[N12] scandium oxysulfide [P-3m1, no. 164]: effective mass of electrons = 0.84 m_0
[DFT-r2SCAN] Al3InSnO8 [Cm, no. 8]: effective mass of electrons = 0.35 m_0
[TASK] CaWSeO3 [P1, no. 1]: effective mass of electrons = 2.83 m_0
[DFT-r2SCAN] Zn4Hg2Se4TeS [Cm, no. 8] (remark: doubtful: the gap is so narrow that the bands may be inverted): effective mass of electrons = 0.07 m_0
[DFT-PBEsol] CsYSe2 [R3m, no. 160]: effective mass of electrons = 0.50 m_0
[DFT (LDA)] AlGeSe [R-3m] (remark: doubtful): effective mass of electrons = 0.10 m_0
[DFT-PBEsol] La5YO9 [P3m1] (remark: doubtful): effective mass of electrons = 1.80 m_0
[DFT-r2SCAN] Cd2MgSeTe2 [C2, no. 5]: effective mass of electrons = 0.10 m_0
[MS1] BaCa4Bi2O2 [Pmm2]: effective mass of electrons = 0.17 m_0
[DFT (LDA)] silver thiophosphate [I-42m, no. 121]: effective mass of electrons = 0.20 m_0
[DFT-r2SCAN] CaHOAt [C2/m, no. 12]: effective mass of electrons = 0.26 m_0
[DFT-PBEsol] In3P2As [I-4m2, no. 119] (remark: doubtful: the gap is so narrow that the bands may be inverted): effective mass of electrons = 0.02 m_0
[vdW-DF3-opt1] ScAsO4 [P2/c]: effective mass of electrons = 0.85 m_0
[r2SCAN+D3(BJ)] magnesium orthogermanate [Cmc21, no. 36]: effective mass of electrons = 0.35 m_0
[DFT-HSE06] AgIn2AsTe2 [I-4m2]: effective mass of electrons = 0.05 m_0
[DFT-r2SCAN] CsCdCuSe2 [Cmme, no. 67]: effective mass of electrons = 0.29 m_0